Calculated properties

crystal  space group  system  method  remark  result
monoclinic HfO2  P21/c  Sn on Hf's site next to interstitial H, charge -1, C1 symmetry, local vibrational mode: the 2nd highest of 3  RPBE at r2SCAN's lattice  -  harmonic wavenumber 1339 cm-1
monoclinic (P21/c) Hf0.5Zr0.5O2 with La on 3.12% of the cation sites, Ga on 3.12% of the cation sites and compensating vacancies on 1.56% of the O sites  -  stress-free, one quasi-random Hf15Zr15LaGaO63 cell  r2SCAN+rVV10  not checked against measurements  shortest edge of the pseudocubic cell 5.119 Å; middle edge of the pseudocubic cell 5.196 Å; longest edge of the pseudocubic cell 5.299 Å
Mo(110) with one threefold-site O atom per two top-layer Mo atoms (2×1 periodicity)  -  C atom (bonded to 2 H and C, and to 2 Mo of the surface) of intact adsorbed C2H4, surface concentration Γ = 0.89 nm⁻²  PBEsol ΔSCF on r2SCAN+rVV10 geometries  not checked against measurements; a bond of the surface opens  core-level C 1s binding-energy shift (relative to C bonded to 2 H and C in gaseous C2H4, after adding the adsorbate-free surface's work function) -1.88 eV
Br-terminated Ge(111)  -  reaction H2(g) + Br* → H* + HBr(g) (exchange with a surface group; the two bonds swap partners) at a surface Ge atom, periodic surface cell, 1.25 nm²  transition-state theory on rev-vdW-DF2//r2SCAN+rVV10  not checked against measurements; a higher saddle may lie on the way  log10 of the rate of crossing the barrier in s⁻¹ (from the gas at 1 Torr, per free site, 300 °C) -13.5; log10 of the rate of crossing the barrier in s⁻¹ (from the gas at 1 Torr, per free site, 400 °C) -10.9; log10 of the rate of crossing the barrier in s⁻¹ (from the gas at 1 Torr, per free site, 500 °C) -9.0
bixbyite diindium trioxide  -  missing O atom (v(O)), charge +2, atom: O with 4 In at 2.06 to 2.43 Å, 2.8 Å from the defect  HSE06 ΔSCF on r2SCAN geometries  such values missed their lab check  core-level O 1s binding-energy shift (relative to the perfect crystal) 0.88 eV
hydroxylated α-Al₂O₃(0001) termination with 15.3 μ-OH/nm²  -  C atom (in C3H9HfO3; bonded to 3 H and O; one of 3 alike) of the adsorbed product of the step O-H* + Hf(OMe)4 → O-Hf(OMe)3* + MeOH, surface concentration Γ = 0.73 nm⁻²  HSE06 ΔSCF on r2SCAN+rVV10 geometries  not checked against measurements; the product may have lower forms  core-level C 1s binding-energy shift (relative to C bonded to 3 H and O in gaseous Hf(OMe)4) -1.62 eV
SrTiO₃ crystallized in a perovskite lattice  -  (110) film at -1% biaxial strain, space group Cm, pseudocubic axes a ≤ b, single domain at 0 K and fixed strain  PBEsol  the same calculation in r2SCAN+rVV10 missed its lab check; functionals disagree on whether it's polar; seems to include a switch that may be irreversible; the cell is polar, so this may be a frozen ferroelectric's response; its symmetry isn't settled; r2SCAN+rVV10 missed a lab check of how strain shifts anatase's soft mode; omits the quantum motion that keeps real SrTiO3 non-polar  polarization induced by 1 MV/cm (normal to the film, in the softer sense) 35.83 μC/cm²; energy density stored at 1 MV/cm (normal to the film, in the softer sense) 4.86 J/cm³
hydroxylated low-cristobalite SiO₂(101) with 4.9 non-geminal silanols per nm²  -  etch step (*NH)(*O)2SiF + CH3F(g) → (*O)2SiF2···*NH(CH3) (CH3F adding across the Si-N back bond; NH in place of one of the site's O neighbours), 1.63 nm^2 surface supercell  rev-vdW-DF2//r2SCAN+rVV10  r2SCAN+rVV10 missed its lab check on barriers  activation barrier (from the adsorbed state) 2.42 eV; transition-state energy (relative to the separated reactants) 2.12 eV; reverse barrier 2.50 eV
hafnium zirconate  #7  Ti-H pair (Ti(Hf)–Hᵢ), ordered alloy, lowest-energy configuration for each charge state  r2SCAN  not checked against measurements  relaxation volume (charge -2, Fermi level at the valence band top) 3.0 Å³; relaxation volume (charge -2, Fermi level at the conduction band bottom) -1.2 Å³
single Mo atom on Se-deficient freestanding monolayer 1H-WSe₂, one Se atom removed from the top surface  -  -  RPBE on r2SCAN+rVV10 geometries  not checked against measurements; the top is a crossing of two electronic states; from below, a trap on the path costs more to leave  barrier to pass through the sheet from where it lands (from above) 3.50 eV; barrier to pass through the sheet from where it lands (from below) 0.69 eV
polar orthorhombic (Pca21) Hf0.5Zr0.5O2 with La on 6.25% of the cation sites, Ti on 3.12% of the cation sites and compensating vacancies on 1.56% of the O sites  -  stress-free, one quasi-random Zr15Hf14La2TiO63 cell, uniform polarization reversal through the tetragonal structure  r2SCAN+rVV10  this method missed its lab check; real films switch at far lower fields  intrinsic coercive field from the path's steepest slope (forward) 11.5 MV/cm; intrinsic coercive field from the path's steepest slope (backward) 6.9 MV/cm
4-layer stack of GaSe in AbbA BccB AbbA BccB stacking  -  stacking written from the bottom layer up, anion sites capitalized  optB86b-vdW  not checked against measurements  lattice constant (fixed at the lone layer's) 3.773 Å; interlayer binding energy (per interface) 18.73 meV/Å²; electrostatic potential step (vacuum above minus below) -23.6 mV; out-of-plane 2D polarization (positive upward) -0.209 pC/m
4H-SiC  P63mc  interstitial Si, 4H polytype, charge +4, atom: C with 5 Si at 1.83 to 2.02 Å, 1.8 Å from the defect  PBEsol ΔSCF on r2SCAN geometries  such values missed their lab check  core-level C 1s binding-energy shift (relative to the same site in the perfect crystal) 2.86 eV; core-level C 1s binding-energy shift (relative to the mean over C's sites in the perfect crystal) 2.84 eV
InGaZnO₄ in the amorphous state  -  O atom (bonded to 1 In and 2 Ga; 2.78 Å from the defect) at an O vacancy holding one H (charge -1; as H on metal; the missing O was bonded to 3 In and 1 Zn; nearest metals Zn at 1.7 Å, In at 2.0 Å, In at 2.3 Å, In at 2.3 Å and Zn at 3.0 Å)  LAK on r2SCAN geometries  such values missed their lab check; a learned potential made the glass; it may ionize in a larger cell; metals trap two of the electrons, and in HSE06 such forms are almost never as stable as charge +1  quadrupole coupling C_Q of ¹⁷O 3.89 MHz
arsenic-doped 2H-WS₂ (P63/mmc) at a doping level of 7.7×10²⁰ atoms/cm³ (2.08% S-site substitution)  -  layered crystal in bulk form, neutral dopant superlattice, r2SCAN+rVV10 cell parameters of the undoped host, SOC excluded  LAK on r2SCAN+rVV10 geometries  not checked against measurements  Fermi level below the valence band edge (undoped host with as many holes in rigid bands) 0.437 eV; density of states at the Fermi level (undoped host with as many holes in rigid bands) 3e+21 per eV per cm³
Cu(acac)2 adsorbed on Al-terminated θ-CuAl2(001) precovered with 3.8 CH3 per nm²  -  1.83 nm² cell, acac: acetylacetonate  rev-vdW-DF2  the surface itself rearranges; it may split as it lands; the search may have missed a lower arrangement of the layer  longest Cu-O bond length within the adsorbate 2.15 Å